wurtzite BeO (P63mc), As on O's site, charge -1 by DFT (PBEsol) => As-Be bond length (3 nearest Be atoms) 1.95 Å, As–Be bond-stretching force constant (3 nearest Be neighbours) 15.5 eV/Å², distance between As and its 4th closest Be neighbour 1.98 Å, spring constant along the line from arsenic to the 4th closest beryllium atom 12.9 eV/Å²